Calculated properties

| compound | space group | case | method | remark | result |
|---|---|---|---|---|---|
| orthorhombic Li<sub>2</sub>BaSrSb<sub>2</sub> | Pmc2<sub>1</sub> | - | r2SCAN | - | volume 29.4 Å³ per atom |
| Ti5Si2As2 | Cmce | - | r2SCAN | - | volume 15.7 Å³ per atom |
| rhombohedral SiB<sub>6</sub>CP<sub>6</sub>(10-17) surface | R3m | - | r2SCAN+rVV10 | may be polar | surface energy 2.84 J/m² |
| monoclinic TmCrO<sub>4</sub>Cl(001) surface | C2/m | on: cation | r2SCAN | - | adsorption energy of CO on a metal or metalloid ion -0.44 eV; adsorption energy of H2O on a metal or metalloid ion -1.00 eV; adsorption energy of CO on a metal or metalloid ion less that of H2O 0.56 eV |
| monoclinic ordered GeTe<sub>0.75</sub>S<sub>0.25</sub> | P2/c | - | derived from HSE06, and from the study of doping limits (r2SCAN+rVV10, against HSE06's band edges) | - | span between the two doping limits 0.57 eV |
| orthorhombic Bi<sub>2</sub>O<sub>2</sub>S | Pnnm | - | r2SCAN+rVV10 | - | bulk modulus 67 GPa |
| YPdGa | Pnma | - | r2SCAN | - | bulk modulus 103 GPa |
| tetragonal Ca<sub>3</sub>BN<sub>3</sub> | P4/mmm | - | r2SCAN | - | energy of formation -1.27 eV per atom |
| cubic Lu<sub>2</sub>MgO<sub>4</sub> | Fd-3m | - | r2SCAN | - | density 7.70 g/cm³; energy above competing phases 135 meV/atom; cohesive energy 6.58 eV/atom |
| rhombohedral CdInAsS | R3m | elements: As and In | r2SCAN+rVV10 | - | energy of the cheapest swap of As and In 3.41 eV |
| trigonal MgBe<sub>2</sub>(PO<sub>4</sub>)<sub>2</sub> | P-3c1 | - | HSE06 | - | calculated band gap 7.86 eV |
| monoclinic NaTeO<sub>3</sub>F | P2<sub>1</sub>/c | - | r2SCAN+rVV10 | - | shear modulus 23 GPa; Young's modulus 58 GPa |
| trigonal KBa<sub>2</sub>CrTa<sub>2</sub>O<sub>9</sub> | P-3m1 | - | HSE06 | - | calculated band gap 4.09 eV |
| ScMnCo | Imma | - | the RPA on formation and cohesion (on r2SCAN's orbitals) | from α-Mn and ferromagnetic hcp Co | formation energy by the RPA -0.18 eV per atom |
| orthorhombic Au<sub>2</sub>InAl<sub>2</sub>Sn | Cmc2<sub>1</sub> | - | r2SCAN | - | net moment 0.00 μB per atom |
| hexagonal Zr<sub>2</sub>OsAl<sub>3</sub> | P6<sub>3</sub>/mmc | - | r2SCAN | the magnetic order is undecided | net moment 0.08 μB per atom |
| cubic ordered IrGa<sub>0.5</sub>Al<sub>0.5</sub> | Fm-3m | - | r2SCAN | - | net moment 0.00 μB per atom |
| triclinic Sc<sub>2</sub>Si<sub>2</sub>Te<sub>3</sub>S<sub>3</sub> | P1 | - | r2SCAN+rVV10 | - | bulk modulus 28 GPa |
| YMoN3 | C2/c | (100) surface | r2SCAN | - | surface energy 1.59 J/m² |
| rhombohedral CaHf(BO<sub>3</sub>)<sub>2</sub>(10-17) surface | R-3 | - | r2SCAN | - | surface energy 0.99 J/m² |
| monoclinic K<sub>2</sub>Li<sub>2</sub>TiO<sub>4</sub> | P2<sub>1</sub>/c | - | r2SCAN | - | net moment 0.00 μB per atom |
| monoclinic Mo<sub>3</sub>Ru<sub>2</sub>Ir<sub>2</sub>Zn<sub>3</sub> | C2/m | - | r2SCAN | - | net moment 0.00 μB per atom |
| orthorhombic Fe<sub>4</sub>GaB<sub>4</sub> | Immm | - | r2SCAN | - | net moment 0.78 μB per atom |
| orthorhombic AlSi<sub>2</sub>C<sub>2</sub>N(010) surface | Pmn2<sub>1</sub> | - | r2SCAN | - | surface energy 2.34 J/m² |
| hexagonal Yb<sub>3</sub>Ni<sub>7</sub>B<sub>2</sub> | P6<sub>3</sub>/mmc | - | r2SCAN | - | largest atomic moment 0.32 μB; magnetisation 0.00 T; size of the spin polarisation at Fermi level 0.00 % |
| tetragonal KBa<sub>2</sub>O(AsO<sub>4</sub>) | I4/mcm | - | HSE06 | - | volume 17.7 Å³ per atom |
| monoclinic CsRbSnTeS<sub>2</sub> | C2/m | - | r2SCAN+rVV10 | - | volume 37.8 Å³ per atom |
| gamma-CuI | F-43m | interstitial H | r2SCAN, against HSE06's band edges | - | defect's deepest level, from the nearer band edge 1.12 eV; defect's acceptor level, above the valence-band top 1.12 eV; formation energy of interstitial H⁺ at the valence-band top 1.62 eV |
| orthorhombic Li<sub>2</sub>Ca<sub>2</sub>SiTe | Pmc2<sub>1</sub> | - | HSE06 | - | calculated least direct gap 0.58 eV; calculated band gap with spin-orbit coupling 0.57 eV |
| Zr2Ti19Al39 | Pmm2 | interstitial H | r2SCAN | - | binding energy of one added H atom 0.10 eV; volume that one added H atom takes up 1.2 Å³; change of the cell's net moment with one H atom added 0.00 μB |
| tetragonal K<sub>4</sub>LiIrSn<sub>9</sub> | I4mm | - | r2SCAN+rVV10 | - | calculated least direct gap 0.85 eV |
| monoclinic NbXeF<sub>7</sub> | P2<sub>1</sub>/c | - | DD-RSH-CAM with spin-orbit coupling | - | calculated band gap 8.10 eV |